Simulation summary

S on O's site near the interface of amorphous SiO2 on monolayer MoS2, 7.0 Å into the amorphous SiO2 from interface 2, at a site bonded to 2 Si by HSE06+D3(BJ) (remark: one site in one model) => net spin moment (charge state 0) 0.00 μB, length of the S atom's shortest bond, to Si (charge state 0) 2.095 Å, intrinsic atomic orbital (IAO) charge of the S atom (charge state 0) -0.44 e
N vacancy near the SiO2/polar-Al0.25Ga0.75N interfaces, 0.7 Å into the Al0.25Ga0.75N from interface 2, the N face, (000-1), of Al0.25Ga0.75N against SiO2, at a site bonded to 1 Al + 2 Ga + 1 Si by HSE (remark: one site in one model; the defect moves or rebonds away from this site) => net spin moment (charge state +3) 0.00 μB, shortest distance across the vacancy, Si-Ga (charge state +3) 3.03 Å
interstitial H near the pseudomorphic Al0.5Ga0.5N/GaN(0001) interface, 0.1 Å into the Al0.5Ga0.5N from interface 2, the N face, (000-1), of GaN against Al0.5Ga0.5N, bonded to 1 Ga + 1 N at charge +1, bonded to 2 Al + 1 Ga at charge -1 by HSE (remark: one site in one model) => net spin moment (charge state +1) 0.00 μB, length of the H atom's shortest bond, to N (charge state +1) 1.004 Å, intrinsic atomic orbital (IAO) charge of the H atom (charge state +1) 0.24 e
regular O atom (as a self-trapping site) near the interface of amorphous HfO2 on amorphous InGaZn4O7, 3.7 Å from interface 1 in a-HfO2, coordinated by 2 Hf by HSE (remark: one site in one model) => net spin moment (charge state +1) 1 μB, largest Hirshfeld spin of one atom, on O (charge state +1) 0.72 μB
Ga vacancy plus 3 H near the interface of Al2SiO5 on GaN(0001), Ga-face GaN(0001)/Al2SiO5, interface no. 1, 3.5 Å on the GaN side by HSE (remark: one site in one model; its depth differs with its charge) => net spin moment (charge state +6) 0.00 μB
Se at the site of a nitrogen dangling bond with two Si neighbours and one Ga neighbour, near a Si3N4–polar Al0.25Ga0.75N interface, within amorphous Si3N4, 1.3 Å from interface 1 (Al0.25Ga0.75N (0001), metal face, against Si3N4) by HSE (remark: one site in one model) => net spin moment (charge state 0) 0.00 μB, length of the Se atom's shortest bond, to Si (charge state 0) 2.202 Å, intrinsic atomic orbital (IAO) charge of the Se atom (charge state 0) -0.10 e
silicon vacancy near the interface of HfO2/SiO2 on Si0.75Ge0.25(001) coherently strained to Si, 4.5 Å into the Si0.75Ge0.25 from interface 4, the lower (001) face of Si0.75Ge0.25 against SiO2, site bonded to 1 Ge + 3 Si by HSE (remark: one site in one model) => net spin moment (charge state 0) 0.00 μB, shortest distance across the vacancy, Si-Ge (charge state 0) 3.06 Å
O_i close to the Ge(001)–HfO2 boundary, 1.1 Å into the Ge from interface 1, the upper (001) face of Ge against HfO2, bonded to 2 Ge at charge +2, bonded to 1 Ge + 1 Hf at charge -2 by HSE (remark: one site in one model; its rebonding leaves an atom further out short of a bond; its depth differs with its charge) => net spin moment (charge state -1) 1 μB, length of the O atom's shortest bond, to Ge (charge state -1) 1.738 Å, intrinsic atomic orbital (IAO) charge of the O atom (charge state -1) -0.84 e, largest Hirshfeld spin of one atom, on Ge (charge state -1) 0.34 μB
a Si dangling bond (backed by one Ge, one O and one Si) with B in place of the Si near the interface of SiO2 on Si0.5Ge0.5(001) strained to Si, 0.7 Å into the Si0.5Ge0.5 from interface 2 by HSE (remark: one site in one model) => net spin moment (charge state 0) 0.00 μB, length of the B atom's shortest bond, to O (charge state 0) 1.338 Å, intrinsic atomic orbital (IAO) charge of the B atom (charge state 0) 0.08 e
C on Si's site near the interface of SiO2 on the polar faces of 4H-SiC (model 3), 5.1 Å into the amorphous SiO2 from interface 1, the Si face, (0001), of 4H-SiC against SiO2, at a site bonded to 4 O by HSE (remark: one site in one model; its depth differs with its charge) => net spin moment (charge state -2) 0.00 μB, length of the C atom's shortest bond, to O (charge state -2) 1.197 Å, intrinsic atomic orbital (IAO) charge of the C atom (charge state -2) 0.33 e
hydrogen interstitial near the interface between orthorhombic Hf0.5Zr0.5O2(100) and amorphous Al2O3, 3.6 Å deep in the amorphous Al2O3 measured from interface #1, number of bonds: 1 to O for charge +1 e, 2 to Al for charge -1 e by HSE (remark: one site in one model) => net spin moment (charge state 0) 1 μB, intrinsic atomic orbital (IAO) charge of the H atom (charge state 0) 0.04 e, largest Hirshfeld spin of one atom, on H (charge state 0) 0.40 μB
H_i close to the Ge(001)–GeO2 boundary, 0.1 Å into the Ge from interface 2, bonded to 1 O at charge +1, bonded to 1 O at charge -1 by HSE (remark: one site in one model; the H stays a proton, with its electrons on the stack's own atoms) => net spin moment (charge state -1) 0.00 μB, length of the H atom's shortest bond, to O (charge state -1) 0.978 Å, intrinsic atomic orbital (IAO) charge of the H atom (charge state -1) 0.38 e